Simulation summary

reaction Ni(acac)2* → Ni(acac)* + acac* on Ni/Si-terminated NiSi(111), acac: acetylacetonate by rev-vdW-DF2 (remark: this method missed its lab check; DFT didn't follow the whole path) → transition-state energy relative to the gas-phase reactant -2.42 eV